Calculated properties

Compound; Symmetry; Method; Result
FrAlF4·2H2O; C2/c; r2SCAN; "energy above hull 0.0 meV/atom; density 4.14 g/cm³; formation energy with spin-orbit coupling -2.340 eV/atom"
GdCuZn2; Cmcm; r2SCAN; "quadrupole coupling size (Cu) 26.8 MHz; highest NQR line (Cu) 13.5 MHz; field gradient Vzz (Zn) -2.58 ×10²¹ V/m²; field gradient's asymmetry (Zn) 0.99; quadrupole coupling size (Zn) 7.61 MHz; highest NQR line (Zn) 2.02 MHz"
ZrTaGa; Ima2; r2SCAN; "mean Bader charge (Zr) 1.23 e; mean Bader charge (Ta) 0.06 e; mean Bader charge (Ga) -1.30 e"
C14H13NO5; P-1; r2SCAN+rVV10; "energy above hull 333 meV/atom; cohesive energy 4.97 eV/atom; density 1.53 g/cm³"
Sr2Rh5Ga4; Fmmm; r2SCAN; "electrons per atom (filled shells, Rh 4d) 8.5; band centre from the Fermi level (filled shells, Rh 4d) -2.06 eV; electrons per atom (filled shells, Ga 4s) 1.2; band centre from the Fermi level (filled shells, Ga 4s) -6.61 eV; electrons per atom (filled shells, Ga 4p) 2.1; band centre from the Fermi level (filled shells, Ga 4p) -2.80 eV"
La3NiAu3; Imm2; r2SCAN; "states at the Fermi level per eV per atom of its element (La 5d) 0.96; states at the Fermi level per eV per atom of its element (La 4f) 0.10; states at the Fermi level per eV per atom of its element (Ni 3d) 0.32; states at the Fermi level per eV per atom of its element (Au 5d) 0.053"
Sr3Fe2RuO9; P4/mmm; r2SCAN+U; states at the Fermi level 0.062 per eV per atom
KBiMgF6; P-31c; r2SCAN; hole mass (in the ab plane) 7.3 m_e
Mg3Pd2Sn2; C2/m; r2SCAN; "electrons per atom (filled shells, Pd 4d) 9.5; band centre from the Fermi level (filled shells, Pd 4d) -3.84 eV; electrons per atom (filled shells, Sn 5s) 1.6; band centre from the Fermi level (filled shells, Sn 5s) -7.95 eV; electrons per atom (filled shells, Sn 5p) 3.5; band centre from the Fermi level (filled shells, Sn 5p) -3.31 eV"
C10H12IN3O6S; P21/m; r2SCAN with spin–orbit coupling; "valence spin splitting 0.00 meV; valence spin splitting coefficient α 0.00 eV Å; conduction spin splitting 0.00 meV; conduction spin splitting coefficient α 0.00 eV Å"
GeN2Br2; C2/m; r2SCAN+rVV10; "nearest neighbours (N–N) 1.09 Å; nearest neighbours (Ge–Br) 2.81 Å"
Na2YPuO6; R3; r2SCAN+U; "electrons per atom (filled shells, O 2p) 4.7; band centre from the valence band top (filled shells, O 2p) -1.70 eV"
BaCu2Ge2; P4/nmm; r2SCAN; "width of hyperbolic range 0.00 eV; mean interband ε2 from 800 to 2500 nm 24"
MnIrSi; P-62m; r2SCAN; "electrons per atom (filled shells, Mn 3d) 5.6; band centre from the Fermi level (filled shells, Mn 3d) -3.14 eV; electrons per atom (filled shells, Ir 5d) 8.2; band centre from the Fermi level (filled shells, Ir 5d) -3.61 eV; electrons per atom (filled shells, Si 3p) 3.1; band centre from the Fermi level (filled shells, Si 3p) -4.60 eV"
Ta2RhGa3; P6_3/mmc; r2SCAN; "unscreened plasma energy of free electrons 3.22 eV; least unscreened plasma energy over polarisations 2.89 eV; lowest plasmon 19.20 eV; sunlight absorbed by an opaque piece 45 %; daylight through a 10 nm film 26 %; width of hyperbolic range 0.00 eV"
AcPaMo2O8; I-4; r2SCAN+U; magnetisation 0.29 T